First-principles data

With r²SCAN, we obtain for Cu$_{2}$Co$_{3}$H$_{3}$ in I4/mmm, tetragonal an energy of formation of 0.10 eV/atom.